Calculated properties

formula & case & theory & remark & binding energy of occupied level 43 (counted from the highest, with levels of like energy grouped) [eV] & binding energy of occupied level 44 (counted from the highest, with levels of like energy grouped) [eV] & binding energy of occupied level 45 (counted from the highest, with levels of like energy grouped) [eV] & binding energy of occupied level 46 (counted from the highest, with levels of like energy grouped) [eV] \\
\hline
gaseous Fe(acac)3 & name: tris(acetylacetonato)iron & G0W0@ωB97X-D3(BJ)//ωB97X-D3(BJ) & not checked against measurements & 23.7 & 24.4 & 31.0 & 31.4 \\